Calculated properties

We ran r²SCAN on CaTh(PO4)2 in P-1 and found that its electron mass 21° off the [10−1] direction is 13 m_e, its electron effective mass m* along a direction tilted 10° from the reciprocal axis b* is 20 m_e and its electron mass 15° off the [101] direction is 35 m_e.